First-principles data

Task: estimate the r2SCAN+U result for Mo₂FeTlO₈ (No. 62).
Answer: elastic constant C11 48.6 GPa, elastic constant C12 30.4 GPa, elastic constant C13 5.5 GPa, elastic constant C22 110 GPa, elastic constant C23 9.4 GPa and elastic constant C33 40.7 GPa

Q: What does r2SCAN give for Sc8ZnGa2 (C2/m)?
A: The elastic constant C46 is 2.5 GPa.

Task: estimate the r2SCAN result for Bi₆HfO₁₆P₂ (No. 5).
Answer: elastic constant C11 86.9 GPa, elastic constant C12 24.7 GPa, elastic constant C13 45.5 GPa, elastic constant C22 159 GPa, elastic constant C23 30.0 GPa and elastic constant C33 129 GPa

Task: estimate the r2SCAN result for Sn₂CuHf (No. 129).
Answer: elastic constant C11 162 GPa, elastic constant C12 81.8 GPa, elastic constant C13 80.5 GPa, elastic constant C33 142 GPa, elastic constant C44 40.2 GPa and elastic constant C66 64.5 GPa

Task: estimate the r2SCAN result for La2SiO5 (C2/c).
Answer: elastic constant C44 44.0 GPa, elastic constant C55 54.3 GPa, elastic constant C66 33.2 GPa, elastic constant C15 2.2 GPa, elastic constant C25 4.1 GPa and elastic constant C35 22.7 GPa

Task: estimate the r2SCAN+U result for sarcopside-type cobaltous phosphate.
Answer: elastic constant C46 -13.4 GPa

Task: estimate the r2SCAN+rVV10 result for C₇H₅NdO₇S (No. 2).
Answer: elastic constant C44 15.5 GPa, elastic constant C55 26.0 GPa, elastic constant C66 15.7 GPa, elastic constant C14 6.9 GPa, elastic constant C15 5.8 GPa and elastic constant C16 2.7 GPa

Task: estimate the r2SCAN result for Al₅Ni₂La (No. 71).
Answer: elastic constant C44 58.7 GPa, elastic constant C55 70.9 GPa and elastic constant C66 91.8 GPa